Simulation summary

β-Ga2O3/β-Al0.75Ga1.25O3 on β-Ga2O3(010) / a dielectric-dependent hybrid + SOC (remark: this method failed a lab check: barrier for holes) / VBO (β-Ga₂O₃ relative to β-Al₀.₇₅Ga₁.₂₅O₃): -0.00771 eV
rock-salt CdO(100)/tetragonal WO₃(001) interface / r²SCAN+rVV10 with HSE06 band edges / VBO (CdO relative to WO₃): 1.15 eV / CBO (CdO relative to WO₃): 0.363 eV
Hf/InAs(110) contact / r²SCAN with HSE06 band edges (remark: this method failed a lab check: a barrier's change between two contacts on one III–V crystal; this method failed a lab check: a barrier's change between two nitrides or other such compounds on Si or Ge) / E_c − E_F at the interface: -0.420 eV / E_F − E_v at the interface: 0.669 eV
Pd₂Si/InAs(100) contact / r²SCAN with HSE06 band edges (remark: this method failed a lab check: a barrier's change between two contacts on one III–V crystal; this method failed a lab check: a barrier's change between two nitrides or other such compounds on Si or Ge) / E_c − E_F at the interface: -0.398 eV / E_F − E_v at the interface: 0.647 eV